First-principles data

AuCuSr₂ in No. 225 / vdW-DF-cx / density of states within about 0.2 eV of the Fermi level: 0.725 states/eV per atom / mean Fermi velocity: 5.883 10⁵ m/s / shear modulus (Hill average): 22.73 GPa / Young's modulus (Hill average): 58.10 GPa / elastic constant C11: 69.16 GPa / elastic constant C12: 30.85 GPa
SiSn₇ in No. 160, (112̄0) in-plane biaxial strain of +1.5%, no out-of-plane cell relaxation / MS-PBEl / density of states within about 0.2 eV of the Fermi level: 0.069 states/eV per atom